Simulation summary

crystal  symmetry  system  functional  remark  result  measured
Ca4MnO5  C2/m  -  r2SCAN+U, with PBEsol+U's ε∞  -  highest Γ-point phonon frequency including LO–TO splitting 556 1/cm; Pekar factor 1/ε∞ − 1/ε_0 0.194  -
Ge2Te3  P-1, no. 2  -  r²SCAN  -  formation enthalpy 0.0 eV atom⁻¹  -
Sn2ZnCaAs4(101) surface  I-4, no. 82  -  r2SCAN+rVV10  -  γ_surf 0.6 J/m^2  -
MgSnB2O6  R-3, no. 148  -  r²SCAN  -  magnetic moment 0.0 μ_B/atom  -
PbSrO2  C2/c, no. 15  -  r2SCAN+rVV10  -  mean refractive index change per unit pressure 12.52 10⁻³ per GPa; largest stress-optical coefficient 18.83 per TPa; maximum acousto-optic figure of merit M2 for longitudinal waves 23.88 10⁻¹⁵ s³/kg; highest value of the Brillouin figure n⁷p²/(ρv) 886 10⁻⁹ m² s/kg  -
AlCo3Fe2(110) surface  Cmmm, no. 65  -  r²SCAN  -  work function 4.4 eV  -
defect chalcopyrite CdGa2S4  I-4  temperature: 300  r²SCAN  -  lattice thermal conductivity along the c axis at room temperature (BTE, r2SCAN) 7.61 W/m·K  -
Cs6HfS4  P63mc  -  r2SCAN+rVV10  -  mass density 4.16 g/cm^3; signed distance to the hull of all other phases (positive above) 60 meV per atom; cohesive energy Ec 3.47 eV atom⁻¹; density of states at the Fermi level 0.65 per eV per atom  -
Ta8RaO14  Pbam, no. 55  -  r²SCAN  -  cell volume per atom 13 Å³/atom  -
ZrVO4  P2/c  -  r²SCAN  -  magnetic moment 0.0 μ_B/atom  -
dolomite (calcium magnesium carbonate)  -  -  r²SCAN  -  magnetic moment 0.0 μ_B/atom  -
InAsTe3  P2_1/m, no. 11  -  r2SCAN+rVV10  -  κ-weighted median phonon MFP (r2SCAN, BTE, 300 K) 20.9 nm; four-phonon scattering rate of heat-carrying phonons normalized to their total rate at room temperature (Boltzmann equation, r2SCAN functional) 7.0 %; increase in lattice thermal conductivity on isotopic purification at room temperature (dispersion-corrected r2SCAN) 0.19 %  -
ordered Mg0.75Zn0.25Te  I-42m, no. 121  -  DD-RSH-CAM with spin-orbit coupling  -  calculated band-gap energy 3.3 eV  -
NaKS  Pnma, no. 62  -  r2SCAN+rVV10  -  modulus of elasticity in shear 18 GPa; elastic modulus 44 GPa  -
ScSbS3  P21/m  -  HSE  -  calculated lowest direct bandgap 1.81 eV; mass density 3.46 g/cm^3; signed distance to the hull of all other phases (positive above) 42 meV per atom  -
Mo3SrO10  P2_1/c, no. 14  -  r2SCANh  -  magnetic moment 0.0 μ_B/atom  -
Al4Co5Mn  P4/mmm, no. 123  -  r²SCAN  -  cell volume per atom 11 Å³/atom  -
Zr3Sc5N8  R-3m, no. 166  -  GGA-PBEsol  -  ρel-ph (T = 300 K, lowest-resistivity direction) 10.63 uOhm cm; maximum-to-minimum directional resistivity ratio 1.01; electron-phonon resistivity at 77 K in the Ziman approximation 0.42 uOhm cm; phonon-limited temperature coefficient of resistivity α (300 K) 0.507 % per K; Drude relaxation time at room temperature 13.1 fs; Drude plasma frequency ωp from PBEsol 5.91 eV  -
Sb2SiTe4  R-3m, no. 166  -  vdW-DF-cx  -  magnetic moment 0.0 μ_B/atom  -
indium selenide bromide  P2_1/c, no. 14  -  HSE  -  birefringence at 248 nm from the HSE06 band structure 0.590; refractive index n at 248 nm from the HSE06 band structure 2.97  -
δ′-niobium nitride  P6_3/mmc, no. 194  -  r²SCAN  -  r2SCAN electron-phonon resistivity at room temperature in the lowest-resistivity direction, including any SOC correction 15.35 uOhm cm  -
HfCdN2  P3m1, no. 156  -  r²SCAN  -  κ_lat along the a axis at room temperature from the phonon Boltzmann equation in r2SCAN 8.39 W/m·K; lattice contribution to the thermal conductivity along b at room temperature (Boltzmann transport, r2SCAN meta-GGA) 8.39 W/m·K; lattice thermal conductivity along the c axis at room temperature (BTE, r2SCAN) 5.70 W/m·K; κ-weighted median phonon MFP (r2SCAN, BTE, 300 K) 24.5 nm; lattice contribution to the thermal conductivity at room temperature (directional average, single isotope per element, r2SCAN + BTE) 7.56 W/m·K; four-phonon scattering rate of heat-carrying phonons normalized to their total rate at room temperature (Boltzmann equation, r2SCAN functional) 9.1 %  -
SnPd5Se2  I4/mmm, no. 139  -  r2SCAN+rVV10  -  formation enthalpy -0.4 eV atom⁻¹  -
Nb2Sr6O11  P1, no. 1  -  r²SCAN  -  mass density 5.03 g/cm^3; signed distance to the hull of all other phases (positive above) -7 meV per atom; cohesive energy Ec 6.03 eV atom⁻¹  -
Ga2SbAs  I-42d  -  HSEsol  -  formation enthalpy -0.3 eV atom⁻¹  -
VCa2N3(010) surface  C2/c, no. 15  -  r²SCAN  -  valence band maximum below the vacuum level 2.7 eV  -
RuNbSi  Ima2, no. 46  -  r²SCAN  -  calculated band-gap energy 0.0 eV  band gap = 0 eV (TiFeSi type, oI36, a metal, no gap)
PHS2(210) surface  Pna2_1, no. 33  -  r²SCAN  -  γ_surf 0.1 J/m^2  -
GaY5Te5  C2/m, no. 12  -  r²SCAN  without scattering by electrons; metallic, and in good metals electrons carry most of the heat; the lattice part leaves out scattering by electrons, so may be too high  κ_lat along the a axis at room temperature from the phonon Boltzmann equation in r2SCAN 3.95 W/m·K; lattice contribution to the thermal conductivity along b at room temperature (Boltzmann transport, r2SCAN meta-GGA) 7.72 W/m·K; lattice thermal conductivity along the c axis at room temperature (BTE, r2SCAN) 4.27 W/m·K; lattice contribution to the thermal conductivity at room temperature (directional average, single isotope per element, r2SCAN + BTE) 5.40 W/m·K; lattice thermal conductivity along the most conductive direction at room temperature (BTE, r2SCAN) 7.72 W/m·K  -
Pb3CdSe4  R-3m  -  HSE06 with spin-orbit coupling  -  E_inv (HSE06, negative for inverted bands) 0.47 eV; SOC-included electronic gap at the HSE06 level 0.47 eV  -
MgTiVP3O12  R3c, no. 161  temperature: 300  HSE  -  relative weight of the four-phonon channel in the scattering of phonons that carry heat, from HSE06-based Boltzmann transport at room temperature 10.5 %; mean free path above which phonons carry half of the heat at room temperature (Boltzmann transport, HSE06) 36.6 nm  -
CuGeF6  P-1, no. 2  -  r²SCAN  -  κ-weighted median phonon MFP (r2SCAN, BTE, 300 K) 13.7 nm; four-phonon scattering rate of heat-carrying phonons normalized to their total rate at room temperature (Boltzmann equation, r2SCAN functional) 11.9 %  -